Calculated properties

Task: estimate the r2SCAN result for the La-Ni-Cu compound LaNiCu (#187).
Answer: DOS(E_F) 0.65 per eV per atom

Task: estimate the r2SCAN result for the titanium nickel arsenide Ti3Ni4As4 (#6).
Answer: DOS(E_F) 0.21 per eV per atom

Task: estimate the r2SCAN result for zirconium disilicide (#62).
Answer: DOS(E_F) 0.13 per eV per atom

Q: What does r2SCAN give for VPd5Au2 (Pbam)?
A: The DOS(E_F) is 0.52 per eV per atom.